Computed values

r2SCAN with HSE06 band edges predicts that interstitial O (Oᵢ) in sapphire (aluminum oxide) (remark: further charges may be stable) has a 300 K emission peak width (FWHM) for capture of a VBM hole by the -2 charge state of 0.89 eV.